r2SCAN predicts that the (010) facet of CrNiAs2 (space group Pnnm) (top layer 2 As, then Cr2Ni2, 2 As, 2 As and Cr2Ni) has an E_vac − E_F of 4.95 eV.